Compound & Symmetry & System & Method & Remark & Result \\
\hline
kesterite Ag$_{2}$ZnSiS$_{4}$ & - & (213) surface & r2SCAN meta-GGA & perhaps lowered by a distortion & surface formation energy 0.53 J m⁻² \\
Sc$_{2}$MoO$_{6}$ & P4$_{2}$/mnm & - & r2SCAN+rVV10 & - & V/N 11.6 Å³ per atom \\